First-principles data

| formula | case | theory | remark | result |
|---|---|---|---|---|
| Al(CH3)3 adsorbed on Al-terminated γ-TiAl(110) precovered with 8.8 Cl per nm² | simulation cell of 1.37 nm² in the surface plane | rev-vdW-DF2 | the surface itself rearranges; the layer rearranges into a lower form than its reference; an adsorbed state may be short-lived; the layer has a lower arrangement that the search missed; the search may have missed a lower arrangement of the layer; may include a further rebuilding of the surface; the layer is metastable | shortest bond from adsorbate C to surface Al 2.10 Å; longest Al-C bond length within the adsorbate 2.25 Å |
| CH2C(C)CH2 on aluminum-terminated D0₂₃-structured ZrAl3(110) | - | rev-vdW-DF2 | - | shortest bond from adsorbate C to surface Al 1.99 Å; shortest bond from adsorbate C to surface Zr 2.41 Å; longest C-C bond length within the adsorbate 1.48 Å; C-H bond length within the adsorbate 1.10 Å |
| CH3 on the Al-terminated CuAl2(001) slab (θ phase, initial I adatom density 6.8 per nm²) | simulation cell of 1.46 nm² in the surface plane | rev-vdW-DF2 | the surface itself rearranges | shortest bond from adsorbate C to surface Al 2.00 Å; longest C-H bond length within the adsorbate 1.10 Å |
| CH3CHCH2 adsorbate on NiAl(100), Al-terminated | - | rev-vdW-DF2 | - | shortest bond from adsorbate C to surface Al 2.02 Å; longest C-H bond length within the adsorbate 1.11 Å; longest C-C bond length within the adsorbate 1.55 Å |
| cyclo[CHCHCHCHCHCHCHCH]/η2-CuAl(001), Al/Cu termination, axes b < c < a | - | rev-vdW-DF2 | - | shortest bond from adsorbate C to surface Al 2.19 Å; longest C-C bond length within the adsorbate 1.45 Å |
| NiCp2 adsorbed on Al-terminated Ni2Al3(10-11) | - | rev-vdW-DF2 | - | shortest bond from adsorbate C to surface Al 2.07 Å; longest Ni-C bond length within the adsorbate 2.16 Å; longest C-C bond length within the adsorbate 1.55 Å |